Computed values

Task: estimate the SevenNet-l3i5 (machine-learned potential) result for Pb<sub>2</sub>TeS (space group P4/mmm).
Answer: incompressibility 40 GPa

Task: estimate the GGA-PBEsol result for Ag<sub>2</sub>AlGaTe<sub>4</sub> (space group I-4).
Answer: electron band mass 0.07 m_0